LuGa3O6 (R3) by r2SCAN -> calculated band gap 3.59 eV
Ba2LaSc2AlO8 (Pmc21) by HSE06 -> calculated band gap 5.00 eV
InWN3 (Cmme) by HSE06 -> calculated band gap 1.90 eV
LiCN (Cmcm) by HSE06 -> calculated band gap 0.00 eV